DFT-HSE06 run on AgBiO2 (space group C2/c) finished: calculated smallest direct gap = 2.65 eV
DFT-PBEsol run on Cu2Sb-type AlMnGe finished: heat of formation = -0.2 eV/atom